## Y5Pd2Al in I4/mcm
r2SCAN results
field gradient Vzz (Pd): -6.39 ×10²¹ V/m²
field gradient's asymmetry (Pd): 0.19
quadrupole coupling size (Pd): 102 MHz
highest NQR line (Pd): 30.4 MHz
field gradient Vzz (Al): -0.46 ×10²¹ V/m²
field gradient's asymmetry (Al): 0.00